First-principles data

Task: estimate the r2SCAN+rVV10 with HSE06 band edges result for a Sr self-interstitial (Sr_i) in Sr3TeS2 (space group Immm) (remark: further charges may be stable).
Answer: transition level above valence band (+2/+1) 2.48 eV, transition level below conduction band (+2/+1) 0.16 eV and transition level below conduction band (+1/0) 0.04 eV

Task: estimate the r2SCAN result for the Zn–vacancy pair moving on the Zr sublattice in rocksalt zirconium mononitride (remark: The lowest form has the vacancy as far from the guest as the definition allows, so they may repel, and be kept together only by the definition).
Answer: migration barrier (in all three dimensions) 3.58 eV and top of the highest hop in which the guest moves 0.52 eV

Task: estimate the r2SCAN+U result for the (110) face of inverse trirutile Cr2WO6 (space group P4_2/mnm) (outermost layer O (out of 3 O), subsurface 2 O (out of 3 O) and Cr4W2O6, from the bulk band edges).
Answer: ionization potential 7.06 eV

Task: estimate the r2SCAN result for the (100) surface of YIrAl (space group Pnma) (ending in Y over Al).
Answer: surface energy 1.53 J/m2

Task: estimate the r2SCAN with HSE06 band edges result for S vacancy in SrCuInS3 (space group P21/m) (site 2e at 0.78 0.25 0.47, in the growth that favours it most).
Answer: formation energy with Fermi level at valence band top (charge +2) 0.63 eV, formation energy with Fermi level at valence band top (charge 0) 1.71 eV, formation energy with Fermi level at valence band top (charge -1) 3.52 eV and formation energy with Fermi level at valence band top (charge -2) 5.63 eV

Task: estimate the r2SCAN with HSE06 band edges result for a Mg-on-Ba antisite defect (Mg_Ba) in barium magnesium disilicate (space group C2/c).
Answer: zero phonon line (electron capture at charge +1) 4.90 eV, relaxation energy (electron capture at charge +1) 1.28 eV, mean phonon energy (electron capture at charge +1) 70 meV, lower bound on the Huang Rhys factor (electron capture at charge +1) 18.5, classical barrier to nonradiative capture (electron capture at charge +1) 2.55 eV and emission peak if radiative (electron capture at charge +1) 3.62 eV

Q: What does r2SCAN+rVV10 with HSE06 band edges give for a F-for-Te substitution (F_Te) in ordered ZnTe0.5Se0.5 (space group R3m)?
A: The transition level above valence band (+1/-1) is 1.23 eV and the transition level below conduction band (+1/-1) is 0.32 eV.

Q: What does HSE06 give for a Fe interstitial (Fe_i) in gallium(III) nitride (remark: further charges may be stable)?
A: The transition level above valence band (+3/+2) is 0.19 eV, the transition level below conduction band (+3/+2) is 3.01 eV, the transition level above valence band (+2/+1) is 1.94 eV and the transition level below conduction band (+2/+1) is 1.26 eV.

Q: What does HSE06 give for the (110) face of C16H14N2O4Pb (space group C2/c) (outermost layer a half-occupied layer of H, subsurface H, from the bulk band edges)?
A: The ionization potential is 5.61 eV.

Q: What does r2SCAN give for a defect pair of a Si vacancy defect and an O interstitial (Vac_Si–O_i) in 4H-silicon carbide (remark: v_Si–O_i(-2) can rearrange into a lower defect; v_Si–O_i can rearrange into a lower defect)?
A: The transition level above valence band (-1/-2) is 2.26 eV.

Q: What does r2SCAN+rVV10 with HSE06 band edges give for a F-for-Se substitution (F_Se) in ordered Mg0.5Cd0.5Te0.25Se0.75 (space group C2) (site 4c at 0.25 0.24 0.26)?
A: The transition level above valence band (+1/-1) is 1.78 eV and the transition level below conduction band (+1/-1) is 0.61 eV.

Q: What does r2SCAN give for the (011) surface of Nb4Mo3Ru (space group Pmmm) (ending in NbRu over NbMo and, on the other side, ending in NbMo over NbMo and NbMo)?
A: The mean surface energy is 3.07 J/m² and the mean tensile surface stress averaged over directions is 2.3 N/m.

Q: What does r2SCAN+U give for the (11-20) surface of paraelectric hexagonal YMnO3 (space group P63/mmc) (ending in YMnO3 over YMnO3)?
A: The tensile surface stress averaged over directions is -0.3 N/m.

Task: estimate the HSE06 result for the B–vacancy pair moving on the Y sublattice in bixbyite yttria (-3 charge state).
Answer: migration barrier (in all three dimensions) 2.48 eV and top of the highest hop in which the guest moves 2.48 eV

Task: estimate the r2SCAN with HSE06 band edges result for a Cl-for-O substitution (Cl_O) in strontium yttrium oxide (space group Fd-3m) (in the growth that favours it most) (remark: further charges may be stable).
Answer: formation energy with Fermi level at valence band top (charge +1) -2.96 eV

Task: estimate the r2SCAN result for the (100) face of ordered Ga0.5Al0.5N (space group Pmc2_1) (outermost layer GaN, subsurface AlN, from the bulk band edges).
Answer: electron affinity 2.78 eV

Q: What does HSE06 give for the (010) face of Nd7S6Cl9 (space group P2/c) (outermost layer 2 Cl, subsurface 2 Cl and 2 Cl, from the bulk band edges) (remark: 4f levels left out)?
A: The electron affinity is 3.56 eV.

Task: estimate the HSE06 result for a Ga-on-Ge antisite defect (Ga_Ge) in alpha-Ga4GeO8 (remark: further charges may be stable).
Answer: emission width at 300 K (electron capture at charge 0) 0.71 eV

Q: What does r2SCAN+rVV10 with HSE06 band edges give for a P-on-In antisite defect (P_In) in ordered InAs0.5P0.5 (space group I-42d)?
A: The zero phonon line (hole capture at charge +1) is 0.62 eV, the relaxation energy (hole capture at charge +1) is 0.23 eV, the mean phonon energy (hole capture at charge +1) is 25 meV, the lower bound on the Huang Rhys factor (hole capture at charge +1) is 8.9, the classical barrier to nonradiative capture (hole capture at charge +1) is 0.17 eV and the emission peak if radiative (hole capture at charge +1) is 0.40 eV.

Task: estimate the r2SCAN+rVV10 with HSE06 band edges result for a Se vacancy defect (Vac_Se) in ordered GeSe0.5S0.5 (space group Pmc2_1) (in the growth that favours it most).
Answer: formation energy with Fermi level in mid gap 1.73 eV

Q: What does r2SCAN give for a random alloy of Sn0.381Ge0.619O2 (space group P42/mnm)?
A: The volume is 10.3 Å³/atom.

Task: estimate the r2SCAN with HSE06 band edges result for a Lu-on-vanadium antisite defect (Lu_V) in zircon-type lutetium orthovanadate.
Answer: unpaired electrons (charge -1) 1 and unpaired electrons (charge -2) 0.00

Task: estimate the r2SCAN+rVV10 result for Ba2RhIr (space group R3m).
Answer: nearest neighbours (Rh–Ir) 2.53 Å, nearest neighbours (Ba–Ir) 3.28 Å and nearest neighbours (Ba–Rh) 3.28 Å

Q: What does r2SCAN give for the (010) face of Ca2TiO4 (space group Fddd) (outermost layer 2 O, subsurface Ca, from the bulk band edges)?
A: The electron affinity is 2.74 eV.